We ran r²SCAN ΔSCF on a Zr atom (bonded to 5 O at 2.08 to 2.18 Å, 1 F at 2.24 Å and 1 N at 2.73 Å; bonded to the added F; 2.7 Å into the amorphous ZrO2 from the electrode's outer plane) at F on O's site (1.9 Å into the amorphous ZrO2 from the electrode's outer plane) in a stack of amorphous ZrO2 between TiN(001) electrodes with 5.2 more O per nm² (remark: atoms' shifts narrowly missed their lab check; one small model of the interface; a final state screened by an electron from the metal, up to 1 eV under the poorly screened one; the oxide's binding energies are probably too high) and found that its difference of the Zr 3d binding energy from that of gaseous ZrF4 (the solid's counted from the Fermi level, and the gas's from the vacuum level) is -8.80 eV.